With PBE, we obtain for MoCrO₄ (Cmm2) (+2% [100] uniaxial strain, lateral dimensions fixed) a mean nearest-neighbor separation of 1.961 angstrom, a shortest O–neighbor distance in the first coordination shell of 1.956 angstrom and a longest O bond length in the first coordination shell of 2.008 angstrom. With PBEsol, we obtain for C11b Cr₂Al (+1% [110] uniaxial strain) a lowest zone-centre optic mode frequency (negative when imaginary) of 211.8 1/cm. With r2SCAN, we obtain for SbBiN₂O (Cc) a volume per atom of 16.5 Å3/atom. With PBE, we obtain for In₂Ga₃N₂As₃ (Imm2) (-0.5% [100] uniaxial strain) a volume per atom of 20.2 Å3/atom. Calculations on CoAuZn₃ (P3m1) with MACE-MPA-0 (machine-learned potential) yield a bulk modulus of 96 GPa. With PET-OMAD-S (machine-learned potential), we obtain for TiGe (P6₃/mmc) a Hill shear modulus of 18.51 GPa, an aggregate Young's modulus Y (VRH) of 51.92 GPa and a Poisson's ratio (Voigt–Reuss–Hill average) of 0.403. With PBEsol+D3(BJ), we obtain for In₂AlPSb₂ (P3m1) a volume per atom of 28.7 Å3/atom. Calculations on MnFeGe₂ (P2₁) (+0.8% [100] uniaxial strain) with PBE yield a volume per atom of 13.1 Å3/atom. Calculations on RuCuAl₄ (P4/nmm) (-1% (001) biaxial strain) with PET-OMat-S (machine-learned potential) (remark: without LO-TO splitting) yield a highest-frequency Γ mode without LO–TO splitting of 317 1/cm. As measured, Ni (Fm-3m) has a = 3.524 Å (fcc) and a density of 8.9 g/cm³ (fcc, 298 K). Calculations on fcc Ni with PBEsol yield an a-axis lattice constant of 3.463 angstrom, a ρ_calc of 9.386 g/cm3 and a mean nearest-neighbor separation of 2.449 angstrom. With PBE, we obtain for CdMnTe₂ (Cmmm) (+1% (100) biaxial strain) a longest Mn bond length in the first coordination shell of 3.023 angstrom and an out-of-plane strain ε⊥ for the (100) orientation of -0.750 %. With PBE+D3, we obtain for Ga₂NSb (P3m1) (remark: doubtful) an average Fermi velocity of 5.017 10⁵ m/s. Calculations on CuZnO₂ (R3m) with PBEsol yield a volume per atom of 11.5 Å3/atom. Calculations on Pd₂NiSi₆ (P3̄m1) with LAK (remark: doubtful: it includes the strain energy of another functional's geometry) yield a ΔHf of 0.01 eV atom⁻¹. With PBE+D3(BJ), we obtain for CdCl₂ (P4̄m2) a total energy with respect to the R3̄m structure of 82.59 meV/atom. With rVV10, we obtain for WMo₂VSe₈ (P6̄m2) an average DOS within approximately ±0.4 eV of the Fermi level of 0.178 states/eV per atom, a spin polarization near the Fermi level of -22.80 % and a highest spin magnetic moment among all atomic sites of 0.812 μ_B.